First-principles data

Compound & Case & Method & Remark & Adiabatic electron affinity (anion optimises to a greatly stretched structure) [eV] & Negative-ion vertical detachment energy (ion considerably stretched) [eV] \\
\hline
gaseous C2HF5 & name: pentafluoroethane & ωB97M-V//ωB97X-D3(BJ) & not checked against measurements; the ion is at best metastable & -0.83 & 2.58 \\
gaseous C6H5Cl & name: chlorobenzene & PBE0-D3(BJ)//ωB97X-D3(BJ) & not checked against measurements; the ion is at best metastable & -0.31 & 2.47 \\